Calculated properties

At the r²SCAN level, Sr3Rh4Si4 (I-43m) shows an absorption cross section per particle volume (C_abs/V) for a small sphere immersed in water, 400 to 700 nm of 22 μm²/μm³ and an absorption cross section per particle volume (C_abs/V) for a small sphere immersed in water, 700 to 1350 nm of 8.1 μm²/μm³.
According to r²SCAN, Pd5B2 (palladium boride) (C2/c) (remark: metallic, and in good metals electrons carry most of the heat) has an electronic heat conductivity λe at 300 K by the Wiedemann–Franz–Lorenz law of 38 W/(m·K), a ratio of bulk to shear moduli (K/G) of 3.61, a vl of 5.07 km/s, a transverse wave speed cT of 2.28 km/s, a mean acoustic wave velocity of 2.57 km/s, a TD of 330 K and a κL,min of 1.0 W/(m·K).
According to HSE, C2H6AlBr3Te (Pbcm) has a calculated Eg^dir of 4.73 eV, a calculated Eg^SOC of 4.57 eV and a calculated min. direct gap (incl. SOC) of 4.69 eV.
According to r²SCAN, intermetallic Ba2Mg3AgSn4 (P-4m2) has a bare intraband plasma frequency ħω_p of 3.36 eV, a smallest principal value of unscreened ħω_p of 1.98 eV, a first (lowest) plasmon energy of 11.05 eV, an absorptance averaged over the solar spectrum in the opaque limit of 45 %, a visible light transmittance of a 10 nm film of 27 % and a hyperbolic window width of 0.40 eV.